Formula  Space group  Functional  Result
monoclinic Sr$_{2}$NiP$_{2}$O$_{8}$  #14  r²SCAN+U  average net Bader charge per Sr atom 1.69 e; average net Bader charge per Ni atom 1.40 e; average net Bader charge per P atom 3.86 e; average net Bader charge per O atom -1.56 e
orthorhombic Zr$_{4}$Ru$_{3}$Pd intermetallic  #47  r2SCAN  DOS at E$_{F}$ 0.63 per eV per atom